DFT results

| formula | symmetry | system | method | volume [Å³/atom] |
|---|---|---|---|---|
| WMo2AlC2 | P63/mmc | - | r2SCAN meta-GGA | 12.5 |
| hexagonal TaRuCo | P6_3/mmc, No. 194 | P = 6 GPa | DFT-LDA | 12.9 |
| rhombohedral SrSnTe2 | R-3m, No. 166 | - | PET-MAD-S 1.6 (machine-learned potential) | 35.2 |
| antifluorite Mg2Ge | - | - | DFT (PBEsol) | 21.5 |
| Tl4SbAsBi2 | I-4 | - | r2SCAN meta-GGA | 37.4 |
| AgHg2AlS4 | I-42m | - | r2SCAN meta-GGA | 23.5 |
| tetragonal Hf2Ge | I4/mcm, No. 140 | - | DFT (PBEsol) | 18.8 |
| rhombohedral Ti2GaC | R-3m, No. 166 | - | optB86b-vdW | 13.5 |
| BaSrCa2N8 | P2 | - | HSE03 | 15.0 |
| TiWN | Imma | - | r²SCAN+SOC | 12.0 |
| CuNb2Sb3 | P-4m2 | +0.75% uniaxial strain along [001] | PET-MAD-S 1.6 (machine-learned potential) | 20.0 |
| rhombohedral BeZnTe2 | R3m, No. 160 | +2.4% (0001) biaxial strain | mBEEF | 26.6 |
| trigonal KAgZrF6 | P312, No. 149 | P = 20 GPa | r2SCAN meta-GGA | 12.6 |
| orthorhombic Y2Pd2Ge | Immm, No. 71 | - | OFR2 | 20.1 |
| Sr3CaO4 | Pm-3m | - | r2SCAN meta-GGA | 16.4 |
| Ag2ScGaSe2Te2 | C2 | - | DFT (PBEsol) | 28.0 |